Simulation summary

SevenNet-l3i5 (machine-learned potential) predicts that the (11-20) surface of ilmenite-type LiNbO3 (space group R-3) (10.4 Å film) has a surface energy per unit area of 0.80 J m⁻².
PBEsol gives a (110)-oriented surface of nantokite (copper(I) chloride) (16.9 Å film) a surface energy per unit area of -0.15 J m⁻².
PET-OMat-S (machine-learned potential) gives the (100) surface of MgFeF4 (space group Cmmm) (13.4 Å film) a surface energy per unit area of 0.56 J m⁻².
PET-OMat-S (machine-learned potential) predicts that rutile chromium dioxide(100) surface (space group P4₂/mnm) (11.0 Å film) has a surface energy per unit area of 1.21 J m⁻².